Relaxed structures from a DFT study of Zr on Si's site at the Frank partial of interstitial type in Si (Fd-3m)

They can include metastable forms and reference structures, such as a clean host or a free molecule. Learned potentials proposed many of the starting structures, and made any amorphous part.

The defect in the dipole's cell (Si623Zr, charge +2, net moment 0.8 μB), relaxed in r2SCAN:
624
Lattice="20.0514 -20.3168 -0.0005 20.2121 20.3168 -0.0013 0 0 15.3992" pbc="T T T"
Si 25.352 -12.401 0.017
Si 25.365 -10.06 0.048
Si 18.647 -9.758 0.018
Si 14.118 -9.16 0.006
Si 20.896 -9.01 0.034
Si 14.138 -6.768 0.042
Si 27.803 2.977 0.017
Si 25.551 6.81 0.027
Si 18.798 9.015 0.032
Si 21.044 9.77 0.011
Si 14.336 12.385 0.02
Si 27.651 -9.543 0.087
Si 27.65 -7.165 0.093
Si 20.923 -6.659 0.067
Si 29.934 -6.667 0.072
Si 23.203 -5.973 0.082
Si 16.373 -5.898 0.063
Si 29.956 -4.308 0.1
Si 23.248 -3.595 0.113
Si 16.389 -3.518 0.11
Si 25.536 -2.886 0.128
Si 11.803 -2.813 0.117
Si 18.668 -2.738 0.114
Si 21.035 2.751 0.107
Si 23.31 3.54 0.094
Si 16.453 3.597 0.126
Si 23.324 5.921 0.05
Si 16.495 5.972 0.089
Si 9.774 6.551 0.123
Si 18.773 6.664 0.066
Si 12.043 7.123 0.107
Si 12.039 9.503 0.088
Si 14.323 10.04 0.052
Si 25.398 -0.459 0.153
Si 18.717 -0.367 0.176
Si 20.994 0.379 0.167
Si 27.502 0.562 0.25
Si 14.167 2.887 0.157
Si 9.757 4.154 0.172
Si 14.18 0.468 0.269
Si 11.917 -0.299 0.422
Si 8.296 -1.339 1.474
Si 6.008 -1.135 1.603
Si 31.317 1.355 1.612
Si 5.951 1.127 1.665
Si 33.61 1.12 1.706
Si 3.84 1.958 1.749
Si 22.078 18.349 1.743
Si 19.74 -19.148 1.768
Si 6.384 -4.763 1.843
Si 8.503 -3.634 1.841
Si 35.805 -1.953 1.792
Si 33.674 -1.139 1.753
Zr 29.253 -0.634 1.775
Si 37.805 1.98 1.756
Si 33.292 4.787 1.849
Si 22.127 16.008 1.84
Si 19.929 19.157 1.768
Si 24.112 -16.059 1.877
Si 17.555 -15.994 1.853
Si 19.751 -15.201 1.866
Si 26.437 -13.254 1.943
Si 13.072 -13.199 1.877
Si 19.75 -12.87 1.903
Si 15.26 -12.228 1.896
Si 21.985 -12.144 1.921
Si 15.273 -9.87 1.929
Si 10.809 -9.563 1.894
Si 17.503 -9.015 1.946
Si 10.858 -7.186 1.889
Si 33.333 -4.755 1.913
Si 35.623 -4.26 1.88
Si 31.151 3.681 1.85
Si 6.359 4.737 1.902
Si 28.833 7.234 1.89
Si 22.192 9.034 1.938
Si 28.885 9.611 1.891
Si 24.417 9.899 1.919
Si 17.705 12.146 1.919
Si 24.428 12.255 1.886
Si 19.938 12.88 1.897
Si 13.252 13.235 1.949
Si 26.611 13.229 1.866
Si 19.934 15.211 1.86
Si 28.737 -10.452 2.018
Si 22.008 -9.809 1.956
Si 24.285 -9.188 1.975
Si 31.002 -7.528 2.024
Si 24.311 -6.825 2.001
Si 17.524 -6.653 1.983
Si 26.591 -6.212 2.016
Si 12.982 -6.028 1.97
Si 19.789 -5.879 1.997
Si 26.668 -3.804 2.031
Si 12.972 -3.593 2.032
Si 19.826 -3.515 2.033
Si 29.007 -3.331 2.035
Si 22.118 -2.784 2.045
Si 15.234 -2.737 2.042
Si 24.474 2.758 2.023
Si 19.885 3.528 2.031
Si 26.72 3.649 2.017
Si 19.915 5.891 1.993
Si 26.71 6.08 1.959
Si 13.108 6.194 2.037
Si 22.175 6.672 1.974
Si 15.389 6.816 2.011
Si 8.693 7.485 2.033
Si 15.41 9.179 1.979
Si 17.685 9.81 1.954
Si 10.959 10.415 2.018
Si 22.148 -0.407 2.099
Si 17.578 0.419 2.108
Si 24.428 0.358 2.136
Si 17.598 2.795 2.053
Si 10.79 3.149 2.131
Si 13.072 3.79 2.073
Si 15.31 -0.343 2.167
Si 10.877 0.713 2.422
Si 8.824 -0.071 3.338
Si 5.028 -1.924 3.55
Si 7.15 1.594 3.585
Si 34.657 1.949 3.604
Si 20.752 -18.341 3.696
Si 32.47 -1.591 3.68
Si 2.872 -1.157 3.657
Si 36.834 -1.145 3.696
Si 30.84 0.204 3.677
Si 2.839 1.157 3.675
Si 36.809 1.17 3.674
Si 18.922 18.349 3.699
Si 20.825 -15.999 3.786
Si 23.044 -15.261 3.805
Si 16.461 -15.223 3.78
Si 16.43 -12.9 3.817
Si 23.074 -12.948 3.843
Si 18.644 -12.093 3.831
Si 11.958 -10.217 3.821
Si 9.709 -6.535 3.804
Si 5.179 -4.213 3.758
Si 9.729 -4.145 3.789
Si 32.248 -3.898 3.838
Si 7.439 3.88 3.823
Si 29.968 4.213 3.811
Si 34.5 4.241 3.768
Si 29.988 6.596 3.809
Si 32.127 7.738 3.808
Si 25.576 9.197 3.847
Si 27.738 10.262 3.817
Si 21.05 12.111 3.825
Si 27.784 12.625 3.796
Si 16.615 12.946 3.842
Si 23.26 12.924 3.807
Si 23.223 15.245 3.77
Si 16.644 15.26 3.805
Si 18.858 16.006 3.781
Si 25.355 -12.396 3.868
Si 25.369 -10.053 3.899
Si 18.653 -9.752 3.868
Si 27.655 -9.53 3.937
Si 14.12 -9.157 3.857
Si 20.903 -9.003 3.884
Si 27.653 -7.146 3.945
Si 14.14 -6.766 3.891
Si 20.936 -6.65 3.917
Si 23.22 -5.962 3.929
Si 16.376 -5.896 3.912
Si 27.929 2.883 3.945
Si 23.321 3.536 3.943
Si 23.328 5.917 3.9
Si 16.496 5.973 3.938
Si 18.774 6.665 3.916
Si 25.556 6.807 3.883
Si 18.798 9.015 3.882
Si 12.038 9.505 3.942
Si 21.045 9.77 3.861
Si 14.323 10.04 3.903
Si 14.337 12.383 3.873
Si 29.928 -6.609 3.976
Si 29.947 -4.228 4.008
Si 23.287 -3.581 3.955
Si 16.392 -3.517 3.958
Si 25.593 -2.88 3.963
Si 11.803 -2.813 3.967
Si 18.672 -2.737 3.962
Si 25.712 -0.457 4.011
Si 18.726 -0.367 4.022
Si 21.007 0.379 4.014
Si 21.044 2.751 3.956
Si 14.167 2.887 4.007
Si 16.454 3.598 3.976
Si 9.755 4.155 4.022
Si 9.773 6.552 3.974
Si 12.041 7.125 3.959
Si 28.095 0.382 4.127
Si 14.179 0.468 4.119
Si 11.916 -0.299 4.272
Si 8.293 -1.339 5.324
Si 6.005 -1.135 5.453
Si 5.947 1.127 5.516
Si 33.779 1.147 5.546
Si 31.528 1.47 5.516
Si 19.742 -19.145 5.621
Si 35.842 -1.962 5.618
Si 33.735 -1.117 5.574
Si 3.836 1.958 5.601
Si 37.808 1.984 5.612
Si 22.079 18.352 5.593
Si 19.93 19.16 5.618
Si 24.111 -16.059 5.727
Si 17.555 -15.991 5.702
Si 19.751 -15.199 5.715
Si 13.092 -13.176 5.732
Si 15.275 -12.214 5.748
Si 10.81 -9.565 5.746
Si 10.859 -7.186 5.739
Si 6.383 -4.762 5.692
Si 35.631 -4.263 5.73
Si 8.502 -3.634 5.691
Si 31.202 3.748 5.726
Si 33.329 4.822 5.712
Si 28.835 7.233 5.745
Si 28.886 9.61 5.742
Si 24.428 12.254 5.735
Si 19.938 12.881 5.746
Si 26.611 13.229 5.716
Si 19.934 15.212 5.709
Si 22.127 16.011 5.688
Si 26.437 -13.253 5.793
Si 19.752 -12.868 5.753
Si 21.988 -12.14 5.77
Si 15.281 -9.859 5.779
Si 22.012 -9.804 5.806
Si 24.289 -9.179 5.825
Si 17.509 -9.008 5.796
Si 17.53 -6.648 5.832
Si 12.982 -6.028 5.82
Si 19.794 -5.874 5.844
Si 33.336 -4.746 5.762
Si 6.358 4.738 5.752
Si 19.917 5.891 5.842
Si 26.718 6.069 5.808
Si 22.177 6.671 5.822
Si 22.194 9.033 5.787
Si 15.41 9.179 5.829
Si 17.684 9.812 5.803
Si 24.418 9.898 5.769
Si 17.705 12.147 5.769
Si 13.253 13.242 5.797
Si 28.738 -10.447 5.867
Si 31.005 -7.525 5.885
Si 24.317 -6.814 5.854
Si 26.599 -6.2 5.874
Si 26.648 -3.788 5.899
Si 12.972 -3.594 5.881
Si 19.837 -3.511 5.877
Si 28.926 -3.146 5.948
Si 22.133 -2.782 5.881
Si 15.235 -2.738 5.89
Si 22.2 -0.407 5.914
Si 24.504 0.35 5.926
Si 17.6 2.794 5.9
Si 24.493 2.751 5.863
Si 19.888 3.527 5.877
Si 26.738 3.634 5.861
Si 13.07 3.79 5.922
Si 13.107 6.195 5.887
Si 15.387 6.817 5.86
Si 8.693 7.489 5.883
Si 10.959 10.417 5.874
Si 15.313 -0.345 6.014
Si 17.582 0.418 5.953
Si 10.789 3.149 5.981
Si 28.868 -0.683 6.243
Si 10.873 0.713 6.271
Si 8.82 -0.07 7.188
Si 30.883 0.081 7.26
Si 5.026 -1.922 7.401
Si 7.146 1.594 7.435
Si 32.548 -1.588 7.496
Si 2.869 -1.156 7.511
Si 36.835 -1.146 7.545
Si 2.834 1.157 7.529
Si 36.841 1.168 7.547
Si 34.702 1.954 7.491
Si 18.922 18.348 7.549
Si 20.747 -18.34 7.555
Si 20.823 -15.998 7.637
Si 16.472 -15.218 7.636
Si 5.179 -4.211 7.607
Si 9.728 -4.146 7.638
Si 34.518 4.245 7.631
Si 27.784 12.625 7.646
Si 23.222 15.249 7.617
Si 18.862 16.006 7.632
Si 23.043 -15.26 7.655
Si 16.435 -12.897 7.67
Si 23.075 -12.946 7.693
Si 25.356 -12.392 7.718
Si 18.647 -12.092 7.683
Si 11.957 -10.22 7.673
Si 25.372 -10.048 7.749
Si 18.653 -9.752 7.718
Si 14.12 -9.157 7.707
Si 20.902 -9.005 7.734
Si 14.14 -6.767 7.741
Si 9.709 -6.535 7.654
Si 32.255 -3.88 7.68
Si 7.438 3.88 7.673
Si 29.957 4.2 7.664
Si 23.331 5.913 7.746
Si 29.982 6.586 7.665
Si 25.559 6.8 7.728
Si 32.124 7.734 7.658
Si 18.797 9.016 7.729
Si 25.577 9.193 7.696
Si 21.043 9.772 7.707
Si 27.738 10.261 7.668
Si 21.049 12.112 7.673
Si 14.337 12.387 7.72
Si 16.616 12.947 7.693
Si 23.258 12.929 7.653
Si 16.647 15.261 7.658
Si 27.659 -9.524 7.788
Si 27.657 -7.14 7.797
Si 20.93 -6.654 7.767
Si 29.923 -6.564 7.811
Si 23.21 -5.967 7.781
Si 16.377 -5.896 7.76
Si 29.941 -4.161 7.85
Si 23.259 -3.591 7.812
Si 16.394 -3.517 7.805
Si 25.547 -2.883 7.831
Si 11.802 -2.814 7.816
Si 18.676 -2.737 7.806
Si 21.03 0.376 7.838
Si 21.047 2.749 7.8
Si 27.899 2.844 7.799
Si 23.325 3.529 7.782
Si 16.451 3.597 7.821
Si 16.494 5.972 7.785
Si 9.773 6.553 7.823
Si 18.771 6.665 7.762
Si 12.042 7.125 7.81
Si 12.039 9.505 7.793
Si 14.323 10.042 7.752
Si 25.546 -0.459 7.927
Si 18.74 -0.367 7.858
Si 14.165 2.884 7.853
Si 9.755 4.155 7.872
Si 14.176 0.466 7.963
Si 11.914 -0.3 8.119
Si 27.799 0.319 8.096
Si 8.292 -1.339 9.174
Si 31.388 1.361 9.243
Si 6.003 -1.135 9.305
Si 33.743 -1.113 9.421
Si 5.945 1.127 9.368
Si 33.673 1.148 9.363
Si 22.075 18.35 9.446
Si 19.746 -19.147 9.487
Si 6.382 -4.761 9.542
Si 8.502 -3.633 9.54
Si 35.847 -1.955 9.475
Si 3.833 1.958 9.455
Si 37.813 1.982 9.487
Si 22.129 16.009 9.539
Si 19.925 19.158 9.474
Si 24.111 -16.059 9.577
Si 17.558 -15.992 9.557
Si 19.753 -15.2 9.568
Si 26.438 -13.252 9.642
Si 13.082 -13.197 9.58
Si 19.752 -12.869 9.605
Si 15.265 -12.225 9.597
Si 21.987 -12.142 9.621
Si 15.275 -9.868 9.629
Si 10.809 -9.565 9.596
Si 17.504 -9.014 9.646
Si 10.858 -7.187 9.589
Si 33.332 -4.744 9.604
Si 35.627 -4.256 9.579
Si 31.189 3.665 9.556
Si 6.358 4.739 9.601
Si 33.307 4.793 9.559
Si 28.832 7.231 9.596
Si 22.19 9.035 9.633
Si 28.885 9.609 9.594
Si 24.412 9.908 9.609
Si 17.707 12.145 9.618
Si 24.425 12.261 9.58
Si 19.939 12.88 9.596
Si 13.254 13.246 9.643
Si 26.61 13.232 9.565
Si 19.937 15.211 9.56
Si 28.739 -10.447 9.716
Si 22.01 -9.807 9.656
Si 24.286 -9.183 9.676
Si 31.001 -7.502 9.721
Si 24.309 -6.819 9.704
Si 17.523 -6.653 9.682
Si 26.59 -6.205 9.724
Si 12.982 -6.029 9.669
Si 19.786 -5.88 9.695
Si 12.972 -3.594 9.73
Si 19.821 -3.517 9.73
Si 22.109 -2.787 9.738
Si 15.235 -2.738 9.737
Si 17.595 2.793 9.745
Si 24.467 2.756 9.722
Si 19.881 3.527 9.718
Si 26.722 3.622 9.709
Si 19.912 5.891 9.687
Si 26.713 6.064 9.658
Si 13.11 6.188 9.733
Si 22.171 6.673 9.663
Si 15.389 6.815 9.708
Si 8.694 7.489 9.732
Si 15.412 9.177 9.676
Si 17.686 9.81 9.653
Si 10.957 10.431 9.716
Si 26.627 -3.796 9.751
Si 28.905 -3.156 9.812
Si 22.135 -0.41 9.788
Si 17.577 0.418 9.788
Si 24.402 0.359 9.821
Si 10.79 3.148 9.829
Si 13.072 3.785 9.77
Si 15.31 -0.345 9.855
Si 28.816 -0.712 10.115
Si 10.878 0.712 10.12
Si 8.825 -0.071 11.036
Si 30.843 0.062 11.087
Si 5.024 -1.923 11.252
Si 32.523 -1.597 11.328
Si 7.152 1.593 11.283
Si 34.615 1.933 11.325
Si 20.749 -18.342 11.415
Si 2.866 -1.158 11.363
Si 36.828 -1.146 11.404
Si 2.836 1.156 11.385
Si 36.778 1.167 11.394
Si 18.916 18.35 11.407
Si 20.825 -15.999 11.489
Si 23.044 -15.261 11.506
Si 16.46 -15.228 11.486
Si 16.426 -12.906 11.519
Si 23.074 -12.947 11.544
Si 18.64 -12.098 11.532
Si 11.956 -10.224 11.522
Si 9.709 -6.533 11.503
Si 5.179 -4.213 11.459
Si 9.729 -4.144 11.487
Si 32.248 -3.89 11.526
Si 7.439 3.88 11.521
Si 29.958 4.178 11.495
Si 34.501 4.23 11.478
Si 29.987 6.571 11.508
Si 32.122 7.728 11.505
Si 25.568 9.213 11.534
Si 27.734 10.267 11.514
Si 21.05 12.11 11.524
Si 27.783 12.629 11.495
Si 16.618 12.946 11.54
Si 23.26 12.925 11.506
Si 23.222 15.246 11.47
Si 16.647 15.261 11.502
Si 18.86 16.006 11.481
Si 25.356 -12.395 11.568
Si 25.37 -10.051 11.599
Si 18.647 -9.757 11.568
Si 27.658 -9.529 11.637
Si 14.118 -9.161 11.556
Si 20.896 -9.01 11.583
Si 27.654 -7.146 11.645
Si 14.137 -6.77 11.591
Si 20.922 -6.659 11.617
Si 23.202 -5.973 11.631
Si 16.371 -5.899 11.61
Si 21.023 2.752 11.647
Si 23.293 3.545 11.628
Si 23.316 5.926 11.592
Si 16.496 5.971 11.636
Si 18.774 6.663 11.613
Si 25.537 6.83 11.556
Si 18.798 9.014 11.58
Si 12.042 9.495 11.627
Si 21.044 9.769 11.558
Si 14.325 10.038 11.598
Si 14.34 12.382 11.564
Si 29.92 -6.574 11.66
Si 29.933 -4.17 11.704
Si 23.243 -3.597 11.663
Si 16.386 -3.52 11.656
Si 25.529 -2.89 11.682
Si 11.805 -2.813 11.666
Si 18.663 -2.74 11.658
Si 18.697 -0.369 11.709
Si 20.96 0.38 11.688
Si 14.168 2.885 11.704
Si 27.881 2.852 11.652
Si 16.454 3.596 11.672
Si 9.756 4.153 11.721
Si 9.774 6.55 11.671
Si 12.044 7.118 11.651
Si 25.506 -0.467 11.784
Si 14.184 0.467 11.814
Si 11.92 -0.3 11.969
Si 27.762 0.32 11.959
Si 8.295 -1.339 13.023
Si 31.318 1.341 13.091
Si 6.007 -1.135 13.152
Si 5.955 1.127 13.217
Si 33.618 1.136 13.233
Si 19.719 -19.148 13.333
Si 35.822 -1.957 13.328
Si 33.706 -1.125 13.267
Si 3.845 1.957 13.302
Si 37.776 1.977 13.329
Si 22.071 18.35 13.3
Si 19.919 19.157 13.329
Si 24.112 -16.059 13.427
Si 17.552 -15.997 13.405
Si 19.748 -15.204 13.417
Si 13.075 -13.204 13.429
Si 15.26 -12.23 13.447
Si 10.808 -9.564 13.442
Si 10.858 -7.186 13.438
Si 6.383 -4.762 13.392
Si 33.34 -4.759 13.443
Si 35.629 -4.262 13.424
Si 8.504 -3.634 13.39
Si 31.171 3.657 13.407
Si 33.298 4.783 13.408
Si 28.83 7.235 13.431
Si 28.884 9.612 13.438
Si 24.427 12.255 13.434
Si 19.938 12.88 13.447
Si 26.61 13.23 13.416
Si 19.933 15.212 13.411
Si 22.126 16.009 13.39
Si 26.437 -13.255 13.491
Si 19.748 -12.872 13.454
Si 21.984 -12.145 13.471
Si 15.272 -9.872 13.478
Si 22.007 -9.809 13.506
Si 24.284 -9.187 13.525
Si 17.5 -9.018 13.496
Si 31.012 -7.553 13.543
Si 17.519 -6.657 13.532
Si 12.981 -6.029 13.519
Si 19.781 -5.884 13.545
Si 26.664 3.707 13.5
Si 6.359 4.736 13.451
Si 19.913 5.891 13.542
Si 26.688 6.116 13.478
Si 22.172 6.673 13.521
Si 22.191 9.035 13.487
Si 15.411 9.179 13.527
Si 17.685 9.81 13.503
Si 24.416 9.9 13.466
Si 17.705 12.146 13.469
Si 13.257 13.231 13.487
Si 28.738 -10.455 13.564
Si 24.306 -6.822 13.553
Si 26.589 -6.215 13.573
Si 26.616 -3.804 13.598
Si 12.972 -3.594 13.581
Si 19.812 -3.521 13.581
Si 22.098 -2.79 13.589
Si 15.234 -2.738 13.591
Si 22.073 -0.413 13.616
Si 24.308 0.366 13.627
Si 17.596 2.794 13.601
Si 24.435 2.768 13.556
Si 19.882 3.528 13.578
Si 13.073 3.788 13.621
Si 13.109 6.194 13.584
Si 15.389 6.816 13.559
Si 8.693 7.483 13.581
Si 10.963 10.397 13.551
Si 28.901 -3.187 13.676
Si 15.309 -0.344 13.715
Si 17.576 0.419 13.655
Si 10.791 3.148 13.68
Si 28.754 -0.718 14.006
Si 10.88 0.712 13.97
Si 8.827 -0.072 14.886
Si 30.851 0.01 14.974
Si 5.029 -1.924 15.1
Si 7.156 1.593 15.134
Si 20.752 -18.342 15.247
Si 32.531 -1.648 15.205
Si 2.873 -1.158 15.209
Si 2.84 1.156 15.225
Si 36.756 1.165 15.246
Si 34.584 1.929 15.184
Si 20.824 -16 15.337
Si 16.458 -15.23 15.334
Si 5.179 -4.213 15.308
Si 9.729 -4.145 15.338
Si 36.804 -1.15 15.258
Si 29.936 4.197 15.332
Si 34.497 4.228 15.325
Si 27.784 12.625 15.345
Si 23.223 15.245 15.319
Si 18.856 16.007 15.332
Si 18.9 18.351 15.258
Si 23.042 -15.263 15.354
Si 23.071 -12.95 15.392
Si 16.424 -12.907 15.368
Si 18.638 -12.1 15.382
Si 11.955 -10.22 15.37
Si 9.709 -6.534 15.353
Si 32.252 -3.941 15.37
Si 7.44 3.88 15.372
Si 29.978 6.587 15.353
Si 32.118 7.733 15.352
Si 25.574 9.199 15.395
Si 27.737 10.262 15.365
Si 21.049 12.111 15.374
Si 16.615 12.947 15.392
Si 23.26 12.925 15.356
Si 16.642 15.262 15.355
